Simulation summary

[SevenNet-0 (machine-learned potential)] orthorhombic K2BC3N3 (space group Fdd2): formation energy = -0.3 eV atom⁻¹
[DFT-HSE06] Ga3Al3N4P2 (space group P3m1): DOS within ~0.4 eV of E_F = 0.027 states/eV per atom
[DFT-r2SCAN] orthorhombic YScPd (space group Pnma), (001) facet, film 12.5 angstroms in thickness: computed VBM–CBM gap = 0.0 eV
[PBE0] Sn4S6SeTe (space group R3m), neutral Te-on-S antisite (site 1 of 2), 24-atom cell: computed width of the largest electronic gap close to E_F = 1.068 eV, computed ε(lowest unoccupied) − ε(highest occupied) = 1.068 eV